{"formula": "La atom dissolved interstitially in amorphous Al3O3N", "case": "q = +3, mean over supercells", "xc": "r²SCAN", "remark": "a learned potential made the glass", "Bader charge on the lanthanum (La) atom at the migration transition state [e]": 2.02, "total magnetization at the diffusion saddle point [μ_B]": 0.0, "nearest-neighbour distance of La at the migration saddle point [Å]": 2.19, "transition-state strain energy of the glass matrix for migration [eV]": 7.95}
{"formula": "La atom dissolved interstitially in amorphous Ta50C25N25", "case": "seeded in the largest open-volume sites and relaxed, site-averaged", "xc": "r²SCAN", "remark": "a learned potential made the glass", "Bader partial charge of lanthanum at the transition state of the lowest-activation-energy hop [e]": 1.34, "Bader atomic volume of La at the saddle point of the lowest-barrier jump [Å³]": 18.7, "La magmom at the transition state of the easiest hop [μ_B]": 0, "nearest-neighbor distance of La at the saddle point of the lowest-barrier hop [Å]": 2.34}
{"formula": "hexagonal La2O3", "sg": "P-3m1", "case": "Ge on La's site next to Ge on La's site, charge -2, on the O site with 4 La at 2.37 to 2.45 Å", "xc": "r²SCAN", "q_Bader(La) for one atom 6.5 Å from the defect center [e]": 2.08}